Computed values

r2SCAN molecular dynamics gives the recoil ejection of HfF4 from the surface of rearranged form of bare monoclinic HfO2(001), then modified (O replaced by 2 F: 5.7 per nm²) (kick along the outward normal to the group HfF4 as a whole with ligands that it shared with its neighbours, which has 3 Hf-O and 3 F-Hf bonds to the surface and whose Hf lies 1.69 Å below the highest atom, 1.06 nm² cell at 0 K, one trajectory after a recoil of 11.91 eV) (remark: may be off, as the trajectory didn't conserve energy well) a change in potential energy ΔU at t = 20.04 fs of 1.83 eV, a change in potential energy ΔU at t = 38.04 fs of 3.12 eV, a change in potential energy ΔU at t = 62.04 fs of 4.52 eV, a change in potential energy ΔU at t = 89.04 fs of 6.30 eV, a change in potential energy ΔU at t = 123.65 fs of 7.81 eV and a change in potential energy ΔU at t = 164.52 fs of 7.80 eV.
r2SCAN molecular dynamics gives the recoil ejection of Cu from the surface of (110)-oriented copper with 11.2 × 10¹⁴ chlorine atoms/cm² added to its bare surface (kick along the outward normal to the Cu atom, which has 3 Cu-Cu and 3 Cu-Cl bonds to the surface and lies 0.84 Å below the highest atom, 0.72 nm² cell at 0 K, one trajectory after a recoil of 4.862 eV) a change in potential energy ΔU at t = 14.69 fs of 0.33 eV, a change in potential energy ΔU at t = 27.08 fs of 0.76 eV, a change in potential energy ΔU at t = 43.12 fs of 1.48 eV, a change in potential energy ΔU at t = 61.64 fs of 2.34 eV, a change in potential energy ΔU at t = 80.74 fs of 2.96 eV and a change in potential energy ΔU at t = 116.18 fs of 3.23 eV.